[transition-state theory on optB88-vdW//r²SCAN+rVV10 (no better than guessing on published processes)] clean Ru(0001) vs. amorphous SiO2 with 4.1 OH/nm², initial uptake of tris(tert-butoxy)(hydroxy)silane with no inhibitor, gas-phase precursor at a pressure of 10 Pa (remark: r2SCAN+rVV10 missed its lab check on sticking probabilities; first steps on ideal surfaces, not a film's selectivity; one patch of a glass that a learned potential made; the limits are for a further step that takes 1 s or no time; the slab has a lower form; this approach missed its lab check on selectivity): lower limit of log10 of the uptake-rate ratio Ru(0001)/SiO2 at 250 °C = 0.0, lower limit of log10 of the uptake-rate ratio Ru(0001)/SiO2 at 350 °C = 2.9, upper bound on log10 of the uptake-rate ratio, Ru(0001) to SiO2, at 250 °C = 3.9, upper bound on log10 of the uptake-rate ratio, Ru(0001) to SiO2, at 350 °C = 4.6